Q: What does HISS give for a Si dangling bond with N, N, O back bonds plus an extra SH, near the interface of Si4O5N2 and Si(001) (a-Si4O5N2 side of interface 1, d = 4.1 Å) (remark: one site in one model; the site was built around H, so may be tight; a lower structure may be missing; not checked against measurements)?
A: The passivation reaction energy (negative if exothermic) exchanging atoms with orthorhombic S8 and H2 molecules (Fermi level at mid-gap of Si) is 0.05 eV and the reaction energy ΔE of defect + H2S → passivated defect + 1/2 H2 (Fermi level at Si midgap, negative when exothermic) is 0.55 eV.